DFT results

optB88-vdW//rev-vdW-DF2 run on *CH₃NC(CH₃)NCH₂ → *CH₃NC(CH₃)NCH + *H over Ru(0001) (remark: not checked against measurements) finished: ΔE_rxn (species adsorbed separately) = -0.07 eV